Simulation summary

| crystal | case | theory | remark | energy of molecular adsorption, with negative values meaning bound [eV] |
|---|---|---|---|---|
| clean copper (111) surface | RuO4 adsorbed on a full inhibitor layer of butyltrihydroxysilane (bound by Si(nBu)(OH)3 → SiC4H11O3* + ½ H2; 5.4 per nm²), 1.48 nm² of surface per supercell | r2SCAN+rVV10 | not checked against measurements; the reference layer relaxed to a lower form | -0.57 |